Sr₃CaFe₄O₁₂ [P4/mmm, No. 123], neutral O vacancy (site 2 of 3), 40-atom simulation cell / PBEsol+DMFT / largest long-lived d-shell local moment in the paramagnetic state 4.176 Bohr magnetons / largest instantaneous d-shell magnetic moment 4.272 Bohr magnetons
Zn₂CrAl₃O₈ [R-3m, No. 166] / PBEsol+DMFT / largest long-lived d-shell local moment in the paramagnetic state 2.944 Bohr magnetons / largest instantaneous d-shell magnetic moment 3.078 Bohr magnetons
VFePtPd(100) surface [I-4m2, No. 119], thickness t = 3.8 Å / PBEsol+DMFT / largest long-lived d-shell local moment in the paramagnetic state 2.831 Bohr magnetons / largest instantaneous d-shell magnetic moment 2.941 Bohr magnetons
MnAu₂Al [P4/mmm, No. 123] / PBEsol+DMFT (remark: not the ground state) / largest long-lived d-shell local moment in the paramagnetic state 3.681 Bohr magnetons / largest instantaneous d-shell magnetic moment 3.787 Bohr magnetons
CrPS3Te [C2/m], sheet, 2 layers / PBEsol+DMFT / largest long-lived d-shell local moment in the paramagnetic state 3.176 Bohr magnetons / largest instantaneous d-shell magnetic moment 3.389 Bohr magnetons
Hf2CoNiSi2 [R3m], neutral Co vacancy, 24-atom cell / PBEsol+DMFT / largest long-lived d-shell local moment in the paramagnetic state 0.267 Bohr magnetons / largest instantaneous d-shell magnetic moment 1.390 Bohr magnetons
MgNi4Sb [F-43m], Ag substituting for Mg, 1 in 4 / PBEsol+DMFT / largest long-lived d-shell local moment in the paramagnetic state 0.156 Bohr magnetons / largest instantaneous d-shell magnetic moment 0.991 Bohr magnetons
D022 VPd₃, Ta substitutional on vanadium, substituted fraction x = 1/8 / PBEsol+DMFT / largest long-lived d-shell local moment in the paramagnetic state 1.246 Bohr magnetons / largest instantaneous d-shell magnetic moment 2.276 Bohr magnetons
CaCoNiGe2 [I-4m2] / PBEsol+DMFT / largest long-lived d-shell local moment in the paramagnetic state 0.347 Bohr magnetons / largest instantaneous d-shell magnetic moment 1.420 Bohr magnetons
V₃FeGaSe₈ [R3m, No. 160], neutral Se vacancy (next to 3 V), 26-atom simulation cell / PBEsol+DMFT / largest long-lived d-shell local moment in the paramagnetic state 2.695 Bohr magnetons / largest instantaneous d-shell magnetic moment 2.910 Bohr magnetons
ZrMn₂B₂(100) surface [I4/mmm, No. 139], thickness t = 6.7 Å / PBEsol+DMFT / largest long-lived d-shell local moment in the paramagnetic state 3.326 Bohr magnetons / largest instantaneous d-shell magnetic moment 3.523 Bohr magnetons
Cr₅Rh [P4/mmm, No. 123] / PBEsol+DMFT / largest long-lived d-shell local moment in the paramagnetic state 1.432 Bohr magnetons / largest instantaneous d-shell magnetic moment 2.525 Bohr magnetons
barium iron niobate (Ba₂FeNbO₆) [P4/mmm, No. 123], Hf substitutional on Nb, substituted fraction x = 1/4 / PBEsol+DMFT (remark: not the ground state) / largest long-lived d-shell local moment in the paramagnetic state 4.575 Bohr magnetons / largest instantaneous d-shell magnetic moment 4.620 Bohr magnetons
V₃MoN₄ [P-6m2, No. 187] / PBEsol+DMFT / largest long-lived d-shell local moment in the paramagnetic state 0.080 Bohr magnetons / largest instantaneous d-shell magnetic moment 1.672 Bohr magnetons / ratio of the quasiparticle effective mass to the band mass 1.202
NaGdCoWO₆ [P2₁, No. 4] / PBEsol+DMFT / largest long-lived d-shell local moment in the paramagnetic state 2.800 Bohr magnetons / largest instantaneous d-shell magnetic moment 2.844 Bohr magnetons
Nb₂RhAl₃(10-10) surface [P6₃/mmc, No. 194], thickness t = 4.5 Å / PBEsol+DMFT / largest long-lived d-shell local moment in the paramagnetic state 0.213 Bohr magnetons / largest instantaneous d-shell magnetic moment 1.768 Bohr magnetons / ratio of the quasiparticle effective mass to the band mass 1.127
VSnSe4 [P2/m] / PBEsol+DMFT / largest long-lived d-shell local moment in the paramagnetic state 1.013 Bohr magnetons / largest instantaneous d-shell magnetic moment 2.014 Bohr magnetons / ratio of the quasiparticle effective mass to the band mass 1.769
MgTiZn₂(110) surface [Fm-3m, No. 225], thickness t = 4.5 Å / PBEsol+DMFT / largest long-lived d-shell local moment in the paramagnetic state 0.770 Bohr magnetons / largest instantaneous d-shell magnetic moment 1.979 Bohr magnetons / ratio of the quasiparticle effective mass to the band mass 1.438
NiCu [I4₁/amd, No. 141] / PBEsol+DMFT / largest long-lived d-shell local moment in the paramagnetic state 0.252 Bohr magnetons / largest instantaneous d-shell magnetic moment 0.993 Bohr magnetons / ratio of the quasiparticle effective mass to the band mass 1.954
Ca₂FeIr₄Ge₃ [P-4m2, No. 115] / PBEsol+DMFT (remark: not the ground state) / largest long-lived d-shell local moment in the paramagnetic state 2.368 Bohr magnetons / largest instantaneous d-shell magnetic moment 2.641 Bohr magnetons
FeCo₈ [I4/mmm, No. 139] / PBEsol+DMFT / largest long-lived d-shell local moment in the paramagnetic state 1.702 Bohr magnetons / largest instantaneous d-shell magnetic moment 2.348 Bohr magnetons / ratio of the quasiparticle effective mass to the band mass 2.296
TiAu₂ [I4/mmm, No. 139] / PBEsol+DMFT / largest long-lived d-shell local moment in the paramagnetic state 0.410 Bohr magnetons / largest instantaneous d-shell magnetic moment 1.686 Bohr magnetons
Co₄NiSi₅ [P4/m, No. 83], neutral Ni-on-Si antisite (8-fold site), 30-atom simulation cell / PBEsol+DMFT / largest long-lived d-shell local moment in the paramagnetic state 0.203 Bohr magnetons / largest instantaneous d-shell magnetic moment 1.317 Bohr magnetons
Fe2GaAl [Fm-3m], neutral Fe vacancy, 32-atom cell / PBEsol+DMFT (remark: doubtful: the cell, or its vacuum, may be too small for this result) / largest long-lived d-shell local moment in the paramagnetic state 1.460 Bohr magnetons / largest instantaneous d-shell magnetic moment 2.067 Bohr magnetons
Ti₄P₃ [I-43d, No. 220], neutral P self-interstitial, 28-atom simulation cell / PBEsol+DMFT / largest long-lived d-shell local moment in the paramagnetic state 0.129 Bohr magnetons / largest instantaneous d-shell magnetic moment 1.634 Bohr magnetons
V₂Ni₉Ga [P4/mmm, No. 123] / PBEsol+DMFT / largest long-lived d-shell local moment in the paramagnetic state 0.469 Bohr magnetons / largest instantaneous d-shell magnetic moment 1.918 Bohr magnetons
La₂NiAgZn(010) surface [P2₁/m, No. 11], thickness t = 4.5 Å / PBEsol+DMFT / largest long-lived d-shell local moment in the paramagnetic state 0.040 Bohr magnetons / largest instantaneous d-shell magnetic moment 0.996 Bohr magnetons / ratio of the quasiparticle effective mass to the band mass 1.030
MnCu₂Ga [P4/mmm, No. 123] / PBEsol+DMFT / largest long-lived d-shell local moment in the paramagnetic state 3.039 Bohr magnetons / largest instantaneous d-shell magnetic moment 3.285 Bohr magnetons
MoNi₇ [Fm-3m, No. 225] / PBEsol+DMFT / largest long-lived d-shell local moment in the paramagnetic state 0.435 Bohr magnetons / largest instantaneous d-shell magnetic moment 1.802 Bohr magnetons
Rb2NiCl5 [I4mm], Br substituting for Cl (site 2 of 2), 1 in 20 / PBEsol+DMFT / largest long-lived d-shell local moment in the paramagnetic state 1.044 Bohr magnetons / largest instantaneous d-shell magnetic moment 1.394 Bohr magnetons
2H-VSe2 [P63/mmc] / PBEsol+DMFT / largest long-lived d-shell local moment in the paramagnetic state 0.655 Bohr magnetons / largest instantaneous d-shell magnetic moment 1.895 Bohr magnetons / ratio of the quasiparticle effective mass to the band mass 1.686
VMoNbS₆ [Cm, No. 8] / PBEsol+DMFT / largest long-lived d-shell local moment in the paramagnetic state 0.309 Bohr magnetons / largest instantaneous d-shell magnetic moment 1.781 Bohr magnetons / ratio of the quasiparticle effective mass to the band mass 1.194